{"formula": "hexagonal N2TaW", "sg": "P-6m2, #187", "xc": "GGA-PBEsol", "density of states within about 0.2 eV of the Fermi level [states/eV per atom]": 0.398, "mean Fermi velocity [10⁵ m/s]": 5.826}